Crystal  Symmetry  Case  Method  Calculated energy of the lowest unoccupied state relative to the highest occupied state [eV]  Total spin moment per cell [μB]  max. atomic spin moment ms [μB]
carbon  -  substitutional phosphorus impurity in a sheet, 1-in-32 replacement  HSE  0.780  1  0.109
rutile tin(IV) oxide  P4₂/mnm  neutral vacancy on the tin sublattice, 24 atoms/cell  HSE  0.000  4  0.556